Calculated properties

cleavage of the Si–C bond in Si(OH)2F-CH3, a molecular model of low-k organosilicate glass, by aqueous HF + H3O⁺, 1 M pre-complexed etchant, +3 explicit H2O, associative route, alternative to the lowest route found by ωB97M-V/SMD//B3LYP-D4 (remark: this method missed its lab check) → ΔG‡(25 °C, largest rise from reactants or any earlier minimum) 153.5 kJ mol⁻¹
interstitial H near the interface of pseudomorphic Al0.25Ga0.75As on GaAs(001), 2.8 Å into the Al0.25Ga0.75As from interface 1, bonded to 1 As + 1 Ga at charge +1, bonded to 1 Al at charge -1 by TASK (remark: one site in one model; shallow levels aren't counted; its depth differs with its charge) → most stable defect charge state with the Fermi energy at the valence-band maximum of GaAs 1 e, stable charge q at the GaAs conduction-band edge Fermi level position -1 e
wurtzite zinc oxide, zinc vacancy defect adjacent to a silver-on-zinc substitution, charge +1, spin 1, about C1 symmetry, nucleus: O with 3 Zn at 1.97 to 1.99 Å and 1 Ag at 2.25 Å, 6.25 Å from the atom with the most spin by HSE (remark: the ground state is unsure) → Fermi contact hyperfine coupling a_iso of ¹⁷O 18.2 MHz, ¹⁷O anisotropic hfi parameter (A∥ − a)/2 13.1 MHz, ¹⁷O quadrupole coupling constant -3.97 MHz, asymmetry parameter η 0.06, net unpaired spin inside the atomic Voronoi polyhedron -0.160 electrons, integrated s spin density inside the atomic PAW sphere -0.006 electrons
germanium-I, substitutional cobalt atom, at the measured lattice, charge -2, spin 3/2, about Td symmetry, nucleus: Ge with 1 Co at 2.35 Å and 3 Ge at 2.45 Å, 2.35 Å from the atom with the most spin, mean of 4 alike by DD-PBE0 on HSE06 geometries → net unpaired spin inside the atomic Voronoi polyhedron 0.054 electrons
polar Pca2₁ phase of ZrO2 with 3.12 cat.% Sr and 6.25 cat.% Ta, zero pressure, single Zr29Ta2SrO64 SQS realization, uniform (no nucleation or domain walls) switching through the tetragonal phase by r2SCAN+rVV10 (remark: this method missed its lab check; real films switch at far lower fields) → intrinsic switching field from the maximum slope of the energy path, forward 11.3 MV/cm, ideal coercive field from the steepest point of the switching energy profile, backward 10.3 MV/cm
GaAl7N8 [Cm], Pb on Al's site, an ordered alloy, on the 2a site with 4 N neighbours at a mean 1.90 Å, with the pure elements as reservoirs by rev-vdW-DF2 with HSE06 band edges (remark: not checked against measurements) → midgap formation energy 6.44 eV, most stable charge state with the Fermi level at midgap 1 e
Ni-doped (11-23)[1-100] symmetric tilt grain boundary in hcp Ru, replacing Ru, 3.63 solute atoms per nm² by PBEsol + Landauer transport (remark: the same calculation in r2SCAN missed its lab check on pure metals' clean boundaries; the solute changed the boundary's structure; may not be converged) → change in specific resistance relative to the clean grain boundary -0.026 fΩ m², area-normalized resistance 0.621 fΩ m², electron reflection coefficient R (mean) 51.8 %, Landauer conductance per unit area 0.8341 ×10¹⁵ S/m²
the gas-phase ligand exchange Ti(N(CH3)2)2Cl2 + AlCl3 → Ti(N(CH3)2)Cl3 + Al(N(CH3)2)Cl2 by ωB97X-D3(BJ) → entropy of reaction at 298 K and 1 bar 2.1 J/(mol K), change in zero-point energy on reaction 1.7 kJ mol⁻¹
sinoite (disilicon dinitride oxide), iron-on-silicon substitution, spin state with total moment 5 μB for defect charge -1 and 4 μB for defect charge -2 by r²SCAN (remark: such energies were too low in their lab check) → vertical luminescence energy for conduction-band electron capture, initial defect charge -1 0.66 eV, vertical photoionization energy for electron emission from charge state -2 2.09 eV, vertical optical emission energy, defect to valence band, charge -2 before capture 3.54 eV, E_opt (vertical), hole photoionization to the valence band from charge -1 4.97 eV
zirconium nitride (ZrN) [Fm-3m, cubic], rhodium-on-zirconium substitution by PBEsol on r2SCAN geometries (remark: not checked against measurements) → dissolution energy of Rh with elemental bulk Rh and Zr as reference states 4.85 eV
hydrolytic Si–F scission in Si(OH)3-F by H3O⁺ under acidic aqueous conditions, 2 additional explicit water molecules, 1 M etchant, associative mechanism by DLPNO-CCSD(T)/CBS//B3LYP-D4 plus ωB97M-V/SMD solvation (remark: this method missed its lab check; the change with temperature is unreliable; probably too high, as the hydronium must stay beside the bond) → log10 of the reaction rate per bond in 1/s from the Eyring equation at 80 °C with 1 M etchant -2.9, log10 of the reaction rate per bond in 1/s from the Eyring equation at 160 °C with 1 M etchant -1.4
am-Ga2O3, O atom (bonded to 3 Ga at 1.86 to 1.93 Å) (the 3rd highest in coupling of 3 such), quenched sample no. 5, free of defects by LAK on r2SCAN geometries (remark: such values missed their lab check; a learned potential made the glass) → ¹⁷O quadrupole coupling constant (C_Q) 4.42 MHz
polar orthorhombic (Pca21) HfO2 with Gd on 6.25% of the cation sites and compensating vacancies on 1.56% of the O sites, (111) film, biaxial strain ε = 0%, one Hf30Gd2O63 quasirandom cell, lowest-lying unconstrained +P to −P path found, 32 f.u. by LDA (remark: not checked against measurements) → switching barrier Eb 42.8 meV per formula unit
bare (0001) β-Si3N4, surface Si atom (bonded to 3 N, and to F of the adsorbate; 0.2 Å below the adsorbate-free surface's top heavy atom) beside reacted CF4 (split into CF2 (on N) and 2 × F (on Si)), adsorbed at an areal density of 0.67/nm² by PBEsol ΔSCF on r2SCAN+rVV10 geometries (remark: its lab check passed, but had no case like this; the surface is metastable, as it has a lower form; other products may be lower) → Si 2p3/2 binding energy (referenced to the vacuum level of the adsorbate-free surface, calibrated to one measured line) 106.63 eV, Si 2p3/2 chemical shift referenced to the substrate's own Si 2p3/2 line -0.10 eV
monoclinic hafnium oxide, lutetium-on-hafnium substitution adjacent to a lutetium-on-hafnium substitution, total magnetic moment 1 μB for q = -1 and 0 μB for q = -2, metastable configuration at q = -1 by r2SCAN + one-dimensional multiphonon theory with HSE06 coupling (remark: one charge is never the lowest (negative U); the pair isn't bound at some charges; the host also self-traps holes; from an extrapolated curve; near or past the s-wave limit, so it only shows fast capture; such values missed their lab check badly, and real capture can be far faster) → σp (direct multiphonon, 300 K, q = -2) 4.9e-13 cm²
Si3N4 on the polar faces of GaN, Si atom (bonded to 1 O at 1.64 Å and 3 N at 1.75 to 1.80 Å; bonded to the added O; 1.0 Å into the amorphous Si3N4 from the interface at the N face (000-1) of GaN) at a Si dangling bond (backed by three N) with added OH (charge 0; 1.4 Å into the amorphous Si3N4 from the interface at the N face (000-1) of GaN) in a stack by r2SCAN ΔSCF on HSE06 geometries (remark: atoms' shifts narrowly missed their lab check; one small model of the interface; the frozen core made Si's shifts 12% too large in test molecules) → Si 2p core-level shift with respect to the mean binding energy in the interior of a-Si3N4 without the defect 0.26 eV
interstitial H atom near the interface of Al2O3 with Al0.25Ga0.75N(0001), 5.0 Å into the Al0.25Ga0.75N from interface 2, the N face, (000-1), of Al0.25Ga0.75N against Al2O3, bonded to 1 N at charge +1, bonded to 2 Al + 1 Ga at charge -1 by HISS (remark: one site in one model; one charge is only metastable; the same calculation in HSE06 missed its lab check) → energy of the +1/0 transition level relative to the valence-band edge of Al0.25Ga0.75N 5.13 eV
Si(100)-(2×1) fully terminated by H–Si–Si–OH dimers, all oriented the same way along the row, reaction O-H* + Zr(NMe2)4 → O-Zr(NMe2)3* + HNMe2 (first ligand exchange), calculated in a cell of 1.18 square nanometers by HSE06-D3(BJ)//r2SCAN+rVV10 (remark: its k-points omit Γ, so the gap may be too wide) → computed initial band gap Eg of the thin slab with its surface states 1.99 eV, slab HOMO energy vs. vacuum before reaction -5.25 eV, slab LUMO energy relative to vacuum before the reaction step -3.26 eV
HZO (HfZrO4) [Pc, monoclinic], tungsten-on-hafnium substitution adjacent to a lanthanum-on-zirconium substitution, polar orthorhombic phase, Hf and Zr in alternate (001) planes, charge -3, spin 1, about C1 symmetry, nucleus: Zr with 7 O at 2.06 to 2.22 Å, 3.46 Å from the atom with the most spin by HSE → net unpaired spin inside the atomic Voronoi polyhedron 0.008 electrons, integrated s spin density inside the atomic PAW sphere 0.003 electrons, integrated d spin density inside the atomic PAW sphere 0.005 electrons
amorphous In-Ga mixed oxide with a molar In-to-Ga ratio of 1:5, Ga atom (bonded to 4 O; 3.83 Å from the defect) at an O vacancy holding two H (charge +2; as one H on metal and a hydroxyl; the missing O was bonded to 3 Ga; nearest metals Ga at 1.8 Å, Ga at 2.1 Å, Ga at 2.1 Å, Ga at 3.1 Å and Ga at 3.6 Å) by r²SCAN (remark: not checked against measurements; a learned potential made the glass; without the cell's charged background, about 0.2 eV higher per unit of positive charge; with the core hole its sign may differ) → Ga 1s binding energy shift in the initial-state approximation, relative to the Ga mean in the pristine film -0.10 eV, defect-induced initial-state shift in the Ga 1s binding energy of the same atom 0.15 eV
LaNiO3(001)/Pca2_1-ZrO2(001)/LaNiO3(001) heterostructure in short circuit with LaO electrode termination at both interfaces, film 8 cation planes thick, LaNiO3 (cubic perovskite) strained to fit the film, abrupt monodomain interfaces, cubic-fluorite reference for polarization by RPBE on r2SCAN+rVV10 geometries (remark: the same calculation in HSE06 missed its lab check; the electrode is strained by up to 5.7%; an electrode reconstructed) → Φn (P pointing away from the interface) 2.51 eV, electron barrier height for polarization directed toward the interface 2.16 eV, hole injection barrier at the electrode from which the polarization points away 1.40 eV, Schottky barrier for holes ΦBp (P toward the contact) 1.74 eV
t-Hf0.25Zr0.75O2:Ga (P42/nmc) with 12.5% Ga on the cation sublattice and 3.12% charge-compensating V_O on the O sublattice, fully relaxed, single Zr21Hf7Ga4O62 SQS by HSE (remark: not checked against measurements; the tetragonal cell is distorted, and is tetragonal only on average) → mean optical dielectric constant 4.51
amorphous HfO2 on amorphous InGa3Zn2O8, Ga atom (bonded to 3 O at 1.83 to 1.84 Å and 1 N at 1.87 Å; bonded to the added N; 6.8 Å into the amorphous InGa3Zn2O8 from the interface) at N on O's site with added H (charge 0; 4.9 Å into the amorphous InGa3Zn2O8 from the interface) in a stack by r2SCAN ΔSCF on HSE06 geometries (remark: atoms' shifts narrowly missed their lab check; one small model of the interface; includes a wider rearrangement of the stack) → XPS binding-energy shift of Ga 2p from the same atom's defect-free value -0.68 eV
Pt-doped Σ11 (113)[1-10] symmetric tilt grain boundary in fcc Cu, 1 solute atom per 0.85 nm² by GGA-PBEsol (remark: only its sign in r2SCAN was checked against measurements) → Rice-Wang change in work of separation per solute atom, solute at its most stable site on either fracture surface (negative if embrittling) 0.09 eV